Computed values

compound, symmetry, method, remark, mixing enthalpy with respect to R3 Nb3WO6 and R3 Ta3WO6 [meV atom⁻¹]
TaNb2WO6, "R3, No. 146", LDA, doubtful: it includes the strain energy of another functional's geometry, -1.021